Computed values

initially clean buckled-dimer Si(100)-p(2×2) with 13.5 F atoms added per nm², one impact of a neutral 15 eV Ar atom, incident along the surface normal, on a trajectory passing 0.72 Å from the F atom 1.0 Å above the top and 1.81 Å from the Si atom 0.2 Å below the top, substrate at 0 K, at the moment of maximum force on the projectile by r2SCAN (remark: not checked against measurements; one trajectory, not a mean) => potential energy (relative to the slab at rest and the projectile far away) 5.68 eV
a-SiO2 (free OH areal density 1.4 nm⁻²), one impact of a neutral 5 eV F atom, normal incidence, impact line 0.34 Å from an O atom 0.6 Å below the top and 1.46 Å from a Si atom 1.2 Å below the top, slab at 0 K, at peak force on the projectile by r2SCAN (remark: not checked against measurements; one trajectory, not a mean; a learned potential made the glass) => potential energy (relative to the slab at rest and the projectile far away) 2.11 eV
rearranged form of bare β-Si3N4(0001), one impact of a neutral 25 eV O atom, incident along the normal, on a line that passes 1.78 Å from N 0.8 Å below the top and 0.46 Å from Si 1.9 Å below the top, slab at 0 K, at the moment of the greatest force on the projectile by r2SCAN+rVV10 on r2SCAN geometries (remark: not checked against measurements; one trajectory, not a mean) => potential energy (relative to the slab at rest and the projectile far away) 16.12 eV